Computed values

At the TM level, trigonal SrAu2AgAl2 (No. 164) (remark: doubtful: it includes the strain energy of another functional's geometry) shows a heat of formation of -0.42 eV/atom.

According to optB88-vdW, the (010) facet of monoclinic Nb5V (No. 12) (6.8-Å-thick slab) (remark: doubtful: it includes the strain energy of another functional's geometry) has a surface energy per unit area of 2.12 J/m2.